First-principles data

Compound & Space group & expt. & Functional & Remark & ε$_∞$ \\
\hline
EuF2 & Fm-3m & electronic permittivity 2.42 (fluorite, 80 K) & PBEsol+U & on the crystal relaxed again in that, with a U of 8.8 eV on Eu & 2.53 \\